Simulation summary

According to r2SCAN, a complex of N on the O site and Ca on the Hf site (NO–CaHf) in monoclinic HfO2 (charge 0, at a 3-fold site of O, C1 symmetry, local vibrational mode: the only one, mainly a stretch of O-N) (remark: its lab check passed, but had no case like this) has a harmonic frequency ω of 1013 cm⁻¹, a ν̃_harm (¹⁴N → ¹⁵N at the defect's N) of 997 cm⁻¹ and a harmonic vibrational frequency with ¹⁸O substituted for ¹⁶O at an O site 1.38 Å from the defect N atom of 985 cm⁻¹.